Calculated properties

[r2SCAN] LiCuMgS2 [P3m1]: E_f = -1.1 eV atom⁻¹